{"formula": "CdAlSbTe (11-20) surface", "sg": "R3m", "xc": "HSE06, as a correction to r2SCAN", "electron affinity (EA) from the HSE06 hybrid functional [eV]": 3.67, "HSE06 ionization potential of the most stable surface [eV]": 5.37}